Within DFT (r2SCAN), cleavage fracture on a (111) plane decorated with Pb_Rh substitutional defects in Rh (Fm-3m) (lead sheet concentration 4.0/nm², equivalent to 1 in every 4 primitive planar cells, neutral supercell, split at an interlayer distance of 2.19 Å) (remark: this method missed its lab check; r2SCAN probably overstates the clean faces' magnetism) is found to have a change in relaxed work of separation per Pb atom (bulk-to-surface segregation energy, negative if embrittling) of -2.27 eV and a relaxed (W_sep − W_sep,pure)/W_sep,pure of -32.0 %.